Calculated properties

At the r2SCAN level, near-interface C_O plus H in an a-Al2O3/a-In3GaZn2O8 stack (2.3 Å from interface 1 on the amorphous In3GaZn2O8 side) (remark: one site in one model; includes a wider rearrangement of the stack; an unsure charge correction; the passivant doesn't stay bonded at the defect; its depth differs with its charge; not checked against measurements) shows a binding energy (positive if bound) relative to a free H atom (Fermi level at the VBM of amorphous In3GaZn2O8) of 4.31 eV, a binding energy (positive if bound) relative to a free H atom (Fermi level at mid-gap of amorphous In3GaZn2O8) of 3.72 eV and a binding energy (positive if bound) relative to a free H atom (Fermi level at the CBM of amorphous In3GaZn2O8) of 3.13 eV.

According to HISS, S on Si's site with added H near the interface of SiO2 on Si0.75Ge0.25(001) strained to Si (within Si0.75Ge0.25, 3.9 Å from interface no. 1) (remark: one site in one model; not checked against measurements) has a binding energy (positive if bound) relative to a free H atom (charge +1 before and after) of 2.92 eV, a binding energy (positive if bound) relative to a free H atom (charge 0 before and after) of 2.72 eV, a binding energy (positive if bound) relative to a free H atom (Fermi level at the VBM of Si0.75Ge0.25) of 2.85 eV, a binding energy (positive if bound) relative to a free H atom (Fermi level at mid-gap of Si0.75Ge0.25) of 2.92 eV and a binding energy (positive if bound) relative to a free H atom (Fermi level at the CBM of Si0.75Ge0.25) of 2.72 eV.

According to HSE06, a Si vacancy with added H near the interface of Si3N4 on Si(001) (in the silicon, 3.8 Å away from interface 1) (remark: one site in one model; the defect moves or rebonds away from this site; includes a wider rearrangement of the stack; its rebonding leaves an atom further out short of a bond; a broken-symmetry spin state; not checked against measurements) has a binding energy (positive if bound) relative to a free H atom (charge -1 before and after) of 2.24 eV.

According to HSE06, Al on Ga's site with added H near the interface of amorphous Al2O3 on β-Ga2O3(-201) (7.0 Å into the β-Ga2O3 from interface 1) (remark: one site in one model; its depth differs with its charge; not checked against measurements) has a binding energy (positive if bound) relative to a free H atom (Fermi level at the VBM of β-Ga2O3) of 5.32 eV, a binding energy (positive if bound) relative to a free H atom (Fermi level at mid-gap of β-Ga2O3) of 3.22 eV and a binding energy (positive if bound) relative to a free H atom (Fermi level at the CBM of β-Ga2O3) of 1.13 eV.

According to HISS, C on Ga's site with added H near the interface of SiO2 on the polar faces of GaN (depth 3.7 Å in the GaN, Ga-polar (0001) face against SiO2, interface 1) (remark: one site in one model; not checked against measurements) has a binding energy (positive if bound) relative to a free H atom (charge 0 before and after) of 3.80 eV and a binding energy (positive if bound) relative to a free H atom (Fermi level at the CBM of GaN) of 3.38 eV.

At the HSE06 level, Si on Hf's site with added H near the interface of amorphous HfO2 on amorphous InGaZnO4 (2.6 Å into the amorphous HfO2 from interface 1) (remark: one site in one model; includes a wider rearrangement of the stack; not checked against measurements) shows a binding energy (positive if bound) relative to a free H atom (Fermi level at the VBM of amorphous InGaZnO4) of 5.47 eV and a binding energy (positive if bound) relative to a free H atom (Fermi level at mid-gap of amorphous InGaZnO4) of 4.16 eV.

According to HSE06, a Ge vacancy with added H near the interface of pseudomorphic Si0.5Ge0.5 on Si(001) (3.5 Å into the Si0.5Ge0.5 from interface 1) (remark: one site in one model; a nearby site is lower; a lower state of another sort isn't counted; not checked against measurements) has a binding energy (positive if bound) relative to a free H atom (charge 0 before and after) of 2.81 eV and a binding energy (positive if bound) relative to a free H atom (Fermi level at the VBM of Si0.5Ge0.5) of 2.81 eV.

At the HSE06 level, O vacancy with added H near the amorphous ZrO2/amorphous SiO2 interface (1.2 Å from interface 1 on the amorphous ZrO2 side) (remark: one site in one model; the defect moves or rebonds away from this site; a lower structure may be missing; the passivant doesn't stay bonded at the defect; includes a wider rearrangement of the stack; not checked against measurements) shows a binding energy (positive if bound) relative to a free H atom (charge +2 before and after) of 0.94 eV.

At the HISS level, a V_O–H pair near the Al2O3/Al0.25Ga0.75N(0001) heterointerface (interface 1 between Al0.25Ga0.75N (Ga face, (0001)) and amorphous Al2O3, 0.8 Å into the Al2O3) (remark: one site in one model; a nearby site is lower; a lower state of another sort isn't counted; a lower structure may be missing; the passivant doesn't stay bonded at the defect; not checked against measurements) shows a binding energy (positive if bound) relative to a free H atom (charge +2 before and after) of 1.67 eV and a binding energy (positive if bound) relative to a free H atom (Fermi level at the VBM of Al0.25Ga0.75N) of 4.34 eV.

According to HISS, O vacancy with added H near the amorphous Al2O3/amorphous InGaZn4O7 interface (0.4 Å from interface 2 on the amorphous Al2O3 side) (remark: one site in one model; the defect moves or rebonds away from this site; the passivant doesn't stay bonded at the defect; includes a wider rearrangement of the stack; not checked against measurements) has a binding energy (positive if bound) relative to a free H atom (charge +1 before and after) of 2.86 eV.

According to HISS, a Si dangling bond (backed by two C and one O) with added H near the interface of SiO2 on 3C-SiC(001) (0.8 Å into the 3C-SiC from interface 1) (remark: one site in one model; a lower structure may be missing; the same calculation in HSE06 missed its lab check) has a binding energy (positive if bound) relative to a free H atom (charge 0 before and after) of 3.55 eV, a binding energy (positive if bound) relative to a free H atom (Fermi level at the VBM of 3C-SiC) of 1.55 eV, a binding energy (positive if bound) relative to a free H atom (Fermi level at mid-gap of 3C-SiC) of 2.92 eV and a binding energy (positive if bound) relative to a free H atom (Fermi level at the CBM of 3C-SiC) of 3.55 eV.

At the r2SCAN level, an O vacancy with added H near the interface of Al2O3 on GaN(0001) (1.1 Å into the amorphous Al2O3 from interface 1, the Ga face, (0001), of GaN against Al2O3) (remark: one site in one model; not checked against measurements) shows a binding energy (positive if bound) relative to a free H atom (charge 0 before and after) of 2.20 eV.

At the r2SCAN level, an N dangling bond (backed by two Si) with added H near the interface of Si3N4 on the polar faces of GaN (3.4 Å into the amorphous Si3N4 from interface 2, the N face, (000-1), of GaN against Si3N4) (remark: one site in one model; a lower structure may be missing; not checked against measurements) shows a binding energy (positive if bound) relative to a free H atom (Fermi level at mid-gap of GaN) of 4.26 eV and a binding energy (positive if bound) relative to a free H atom (Fermi level at the CBM of GaN) of 3.17 eV.

According to HISS, an O vacancy with added H near the interface of Si4O5N2 on Si(001) (1.5 Å into the amorphous Si4O5N2 from interface 1) (remark: one site in one model; the passivant doesn't stay bonded at the defect; its rebonding leaves an atom further out short of a bond; not checked against measurements) has a binding energy (positive if bound) relative to a free H atom (charge 0 before and after) of 1.15 eV.